First-principles data

According to HSE06, a (110) film of Rh4Pt5 (about 12 Å thick ({100} on the underlying cubic axes), with Pd for the outermost Pt) has a workfunction of 5.1 eV. At the r²SCAN+rVV10 level, an Ir substitutional on Ta in wolframite-type scandium tantalate (doped with 25% iridium) shows a calculated widest band gap in the vicinity of the Fermi level of 1.983 eV and a calculated occupied-unoccupied gap of 0.173 eV. According to r2SCAN, a neutral Cr antisite on the Pt site (site 2 of 4) in CrFe2Pt9 (space group P4/mmm) (relative to the pure elements, supercell of 48 atoms) (remark: not the ground state) has a defect formation enthalpy ΔHf of 0.1 eV. According to PET-MAD-S 1.6 (machine-learned potential), a neutral Ga interstitial in In3Ga2P4Sb (space group P1) (40-atom cell, from the pure elements) has a defect formation enthalpy ΔHf of 2.2 eV. According to HSE06, a Li substitutional on Pd in YPt5Pd2 (space group Pbam) (1/8 substitution) has a D(E) averaged from about 0.4 eV below to about 0.4 eV above EF of 0.597 states/eV per atom. According to HISS, the FeCoSi(010) surface (space group Pnma) (5.6 Å thick film) (remark: doubtful: it includes the strain energy of another functional's geometry) has an E_surf of 1.0 J/m^2. At the MACE-MPA-0 (machine-learned potential) level, Pd5PtAl2 (space group I4/mmm) shows a formation energy per atom of -0.6 eV/atom. At the HSE06 level, AgSnZnMnSe4 (space group C2) shows a magnetic moment per atom of 0.5 Bohr magnetons per atom.